- initially bare m-WO3(001) after substitution of 0.9 O/nm² by 2 F per O removed, reaction O(surface) + F2(g) → 2 F(surface) + 1/2 O2(g), cell area 1.08 nm²: r2SCAN+rVV10 (remark: not checked against measurements) coverage-averaged reaction energy, 0 → this coverage -4.10 eV
- nickel in Fm-3m, No. 225, type A step (close-packed edge, {100}-type riser) between (111) terraces, non-reconstructed (335) vicinal slab, 1 ML step height, 7.8 Å terrace width: LDA on rescaled PBEsol geometries (remark: the same calculation in r2SCAN+rVV10 missed its lab check) step energy per repeat unit along the edge 468 meV, step formation energy β per unit length 193.4 meV/Å